formula, space group, method, remark, Mg2Sb2O7–Zn2Sb2O7 mixing energy (C2/m endmembers as reference) [meV atom⁻¹]
MgZnSb2O7, No. 5, HSE06, doubtful: it includes the strain energy of another functional's geometry, 4.385